WMoSTe3 in Pmc21, +3% biaxial strain in the (001) plane by rev-vdW-DF2 → lattice constant a 3.540 Å, lattice constant b 6.121 Å, lattice constant c 13.76 Å, density 7.739 g/cm³, mean distance to the nearest neighbour 2.595 Å, shortest distance from Te to its first shell of neighbours 2.730 Å
Ag₄CuNiSn₂ in Pm, monoclinic by DFT-PBE → lattice constant a 5.069 Å, lattice constant b 4.646 Å, lattice constant c 5.960 Å, density 9.359 g/cm³, mean distance to the nearest neighbour 2.802 Å, β of the conventional cell 90.05 °
Si₂As₃PO₁₄ in P1, triclinic, +1% biaxial strain parallel to (001) by DFT-PBEsol → lattice constant a 4.539 Å, lattice constant b 6.557 Å, lattice constant c 7.338 Å, density 4.213 g/cm³, mean distance to the nearest neighbour 1.662 Å, shortest distance from Si to its first shell of neighbours 1.768 Å
GaAlNAs in P3m1, trigonal, +2% biaxial strain parallel to (0001) by DFT-PBE → lattice constant a 3.681 Å, lattice constant c 17.81 Å, density 4.424 g/cm³, mean distance to the nearest neighbour 2.112 Å, shortest distance from As to its first shell of neighbours 2.368 Å, longest distance from As to its first shell of neighbours 2.516 Å
ordered Ga₀.₅Al₀.₅P in P-4m2, tetragonal, +0.5% biaxial strain parallel to (001) by DFT-PBE → lattice constant a 3.916 Å, lattice constant c 10.94 Å, density 3.140 g/cm³, mean distance to the nearest neighbour 2.386 Å, shortest distance from Ga to its first shell of neighbours 2.389 Å, longest distance from Ga to its first shell of neighbours 2.392 Å
BFN in P4/mmm, tetragonal by DFT-PBEsol → lattice constant a 3.994 Å, lattice constant c 8.261 Å, density 6.546 g/cm³, mean distance to the nearest neighbour 2.138 Å
SnWS₂Se₂ in P2/m, monoclinic by rev-vdW-DF2 → lattice constant a 5.719 Å, lattice constant b 3.484 Å, lattice constant c 6.786 Å, density 6.455 g/cm³, mean distance to the nearest neighbour 2.509 Å, β of the conventional cell 93.31 °
Ti₃GeO₈ in P3m1, trigonal by DFT-PBEsol → lattice constant a 5.847 Å, lattice constant c 9.562 Å, density 2.019 g/cm³, mean distance to the nearest neighbour 1.783 Å, shortest distance from O to its first shell of neighbours 1.755 Å, longest distance from O to its first shell of neighbours 1.811 Å